[DD-PBE0 on HSE06 geometries] θ-Al2O3 (space group C2/m), Mg on Al's site, charge 0, spin 1/2, on the Al site with 6 O at a mean 1.93 Å, about C1 symmetry, nucleus: Al with 4 O at 1.73 to 1.83 Å, 1.83 Å from the atom with the most spin (remark: HSE06, which gave the structure, may spread the hole too far; the isotropic part lacks core polarization): isotropic ²⁷Al hyperfine coupling a = -23.2 MHz, axial ²⁷Al hyperfine coupling b (A∥ = a + 2b) = 1.40 MHz